A surface Co atom (bonded to 7 Si, and to C of the adsorbate; 1.2 Å below the adsorbate-free surface's top heavy atom) beside intact adsorbed W(CO)6 on bare CoSi2(111), ending in a Si-Co-Si trilayer (coverage 0.91 per nm²) was studied in r²SCAN ΔSCF on r²SCAN+rVV10 geometries (remark: its lab check passed, but had no case like this; partly dissociated, with a bond stretched by over 18%; at best metastable, as a reacted form is lower), where its core-level Co 2p3/2 binding-energy shift (relative to the substrate's own line) equals 0.04 eV, its initial-state part of the Co 2p3/2 shift (relative to the substrate's own line) equals 0.08 eV and its final-state (screening) part of the Co 2p3/2 shift (relative to the substrate's own line) equals -0.04 eV.